Compound & Space group & Case & Theory & Wire-grid polarizer extinction ratio at 365 nm [dB] & TM transmittance of the wire-grid polarizer at 365 nm [%] \\
\hline
Ruddlesden-Popper K$_{3}$Mn$_{2}$F$_{7}$ & - & - & Meep, on r2SCAN+U with the gap of HSE06 & 0.0 & 97 \\
Ni$_{2}$Se & Cmcm, orthorhombic & - & Meep, on r2SCAN & 15.8 & 60 \\
Sr2W2N5 & C2/m & - & Meep, on r2SCAN with the gap of HSE06 & 8.2 & 82 \\
Gd$_{2}$Ru$_{2}$O$_{7}$ (gadolinium ruthenate) & Fd$\bar{3}$m, cubic & gap: own, wavelength: 365, period: 100, width: 30, height: 150 & Meep, on r2SCAN with the gap of VASP's r2SCAN & 13.9 & 73 \\
Sr$_{2}$TbRuO$_{6}$ & P2$_{1}$/c, monoclinic & - & Meep, on r2SCAN with the gap of HSE06 & 6.3 & 81 \\
Ba$_{2}$PrV$_{3}$O$_{11}$ & P2$_{1}$/c, monoclinic & - & Meep, on r2SCAN+U with the gap of HSE06 & 0.0 & 96 \\
BiFeO & P2/c, monoclinic & - & Meep, on r2SCAN+rVV10 & 16.7 & 62 \\
Ba2Ir3O8 & C2/m & - & Meep, on r2SCAN with the gap of HSE06 & 1.2 & 91 \\